DFT results

* WReS2TeSe (Pm, #6): DFT (PBE) (remark: doubtful: it includes the strain energy of another functional's geometry) energy of mixing from WReS2Se2 and WReS2Te2 in the Pm structure -4.287 meV/atom
* ordered Sn0.125Ge0.625Si0.25 (P3m1, #156), neutral vacancy on the germanium sublattice (next to 3 Si and 1 Sn), 32 atoms per supercell: DFT (PBEsol) density of states within about 0.4 eV of the Fermi level 0.232 states/eV per atom
* ordered In0.5Ga0.5S0.5Se0.5 (R3m, #160), chlorine on the sulfur site (next to 3 In), 1 of 8 replaced: DFT (LDA) (remark: doubtful: the moment doesn't fit the electron count, so bands are partly filled on this k-mesh) net spin moment of the cell 0.555 μB, largest spin moment on one atom 0.092 μB
* LuScSbBi (R3m, #160): DFT (PBE) formation energy -0.84 eV/atom